DFT results

Task: estimate the r²SCAN result for an In atom (bonded to 5 O; to 6 O without the defect; 2.33 Å from the defect) at an O vacancy (charge +2; the missing O was bonded to 1 In, 2 Ga and 1 Zn; nearest metals Ga at 2.2 Å, Ga at 2.2 Å, In at 2.3 Å, Zn at 2.7 Å and In at 3.3 Å) in amorphous InGaZnO4 (remark: not checked against measurements; a learned potential made the glass; without the cell's charged background, about 0.2 eV higher per unit of positive charge; with the core hole its sign may differ).
Answer: initial-state In 1s core-level shift (CLS) from the mean In binding energy in the defect-free film 0.45 eV and In 1s binding energy shift in the initial-state approximation, relative to the same atom without the defect 0.41 eV